## rhombohedral perovskite BiAlO<sub>3</sub>
DFT (PBE) results
formation energy from the elements: -2.04 eV/atom

## CuGaO<sub>3</sub> in R-3
r2SCAN+rVV10 results
theoretical density: 6.33 g/cm3
energy relative to competing phases: 65 meV atom⁻¹
cohesion energy: 4.49 eV/atom

## Sc<sub>3</sub>SnB in Pm-3m
DFT (PBE) results
magnetic moment per atom: 0.00 μB per atom

## NaNiN in P42/mmc
r2SCAN+rVV10 results
computed E<sub>g</sub>: 0.00 eV

## titanium dichloride (TiCl<sub>2</sub>) in R-3m
HSE06+D3 results
average volume per atom: 21.7 Å³/atom

## double perovskite YNMO
r2SCAN+U results
computed E<sub>g</sub> (direct): 2.34 eV

## SrCa2PN in Pnma
r2SCANh results
average volume per atom: 22.5 Å³/atom

## PrSn in Pm-3m
DFT (PBE) results
theoretical density: 7.13 g/cm3
energy relative to competing phases: 206 meV atom⁻¹
D(E<sub>F</sub>): 1.49 per eV per atom

## K<sub>3</sub>BiBr<sub>6</sub> in P2<sub>1</sub>/c
hybrid DFT (HSE06) results
computed E<sub>g</sub> (direct): 4.51 eV

## cubic K2SnBr6 in Fm-3m
r2SCAN+rVV10 results
magnetic moment per atom: 0.00 μB per atom

## ZnGe<sub>2</sub>P<sub>2</sub> in P1
DFT (r2SCAN) results
first-step O<sub>2</sub> uptake by mass: 35.2 %

## CuBO<sub>3</sub> in R-3c
DFT (r2SCAN) results
formation energy from the elements: -1.53 eV/atom

## KLiBe<sub>2</sub>H<sub>6</sub> in I4/mmm
hybrid DFT (HSE06) results
computed E<sub>g</sub> (direct): 4.15 eV

## Mn<sub>6</sub>Fe<sub>3</sub>Ga in I4<sub>1</sub>md
DFT (r2SCAN) results
formation energy from the elements: -0.01 eV/atom

## KLu(CO<sub>3</sub>)<sub>2</sub> in C2/c
PBE0 results
computed E<sub>g</sub>: 7.19 eV

## Sr<sub>3</sub>Sc<sub>2</sub>O<sub>5</sub>Cl<sub>2</sub> in I4/mmm
r2SCAN0 results
average volume per atom: 16.4 Å³/atom